DFT results

Within r²SCAN, BaZr5N7 [Cmcm] is found to have an intraband plasma frequency of 2.30 eV, an RMS Fermi velocity of 4.13 ×10⁵ m/s, a ρλ of 47.8 ×10⁻¹⁶ Ω m², a smallest principal plasma frequency of 0.66 eV, a maximum plasma frequency of 3.55 eV and a ρλ product along the best axis of 22.3 ×10⁻¹⁶ Ω m².
Within r²SCAN, orthorhombic Pt₁₄PdGe [Cmmm, no. 65] is found to have an intraband plasma frequency of 6.68 eV, an RMS Fermi velocity of 5.13 ×10⁵ m/s, a ρλ of 6.11 ×10⁻¹⁶ Ω m², a smallest principal plasma frequency of 5.95 eV, a maximum plasma frequency of 7.02 eV and a ρλ product along the best axis of 5.52 ×10⁻¹⁶ Ω m².